monoclinic zirconium cobalt nickel silicide (Zr₄CoNi₃Si₄) (Pm) by r2SCAN -> formation energy -0.9 eV/atom
monoclinic IrCo₃Ni₄ intermetallic (C2/m), Co_{Ir}×, 32-atom cell, μ_i = μ_i(pure element) by PBEsol -> formation energy -0.3 eV
cubic calcium manganese vanadium oxide (CaMn₃V₄O₁₂) (Im3̄), Se_{O}, 1 out of 24 by SOGGA -> density of states within about 0.4 eV of the Fermi level 0.485 states/eV per atom, spin polarisation near the Fermi level 56.32 %, net spin moment of the cell 37.86 μB, largest spin moment on one atom 4.239 μB
L12 TiAl3 (Pm-3m), V substituting for Ti, 1 in 8 by HSE06 -> substitution energy 1.0 eV
monoclinic MnCo₄Ni₈ intermetallic (C2/m) by PET-OMat-S (machine-learned potential) -> lowest optical phonon at the zone centre (negative if imaginary) 91.15 cm⁻¹
tetragonal Pb₃S₂Se (P4/mmm), V_{Se}×, 24-atom cell, μ_i = μ_i(pure element) by PET-OMAD-S (machine-learned potential) -> formation energy 1.8 eV
monoclinic magnesium cadmium zinc selenide (Mg₃CdZn₂Se₆) (Cm) by r2SCAN -> computed widest gap near the Fermi level 2.077 eV, computed gap between filled and empty levels 2.077 eV
tetragonal Pd₂AgZn intermetallic (P4/mmm), Ga_{Zn}, dopant: Ga, 25% by OFR2 -> density of states within about 0.4 eV of the Fermi level 0.265 states/eV per atom
monoclinic rhodium tantalum oxide (RhTaO₄) (P2/c) by r2SCAN -> electron effective mass 0.71 m_e
monoclinic magnesium cadmium zinc oxide (MgCd₂ZnO₄) (P2/m), V_{O}× (next to 3 Cd, 1 Mg and 2 Zn), 32-atom simulation cell by r2SCAN -> computed widest gap near the Fermi level 1.337 eV, computed gap between filled and empty levels 1.337 eV
orthorhombic cesium silver chloride (Cs₂AgCl₃) (Pnma), V_{Cl}× (site 1 of 3), 48-atom cell, μ_i = μ_i(pure element) by HSE06 -> formation energy 3.7 eV
rhombohedral GeBi₂Te₄ (R3̄m), Co_{Bi}, 1 out of 8 by BEEF-vdW -> substitution energy 1.4 eV
tetragonal Yb₂Pd₂In intermetallic (P4/mbm), V_{Yb}×, 40-atom simulation cell by r2SCAN -> mean outward shift of the defect site's first shell of neighbours -0.089 Å, largest shift of a host atom 0.200 Å
tetragonal lutetium niobium vanadium oxide (Lu₂NbVO₈) (I4̄m2) by LDA -> electron effective mass 1.25 m_e
Ti3Ru (Fm-3m) by BEEF-vdW -> volume 16 Å³/atom
orthorhombic Ni₂Ta₂GeSi (Pmc2₁), (010) surface plane, film thickness 21.2 Å by SevenNet-0 (machine-learned potential) -> surface energy 1.9 J/m2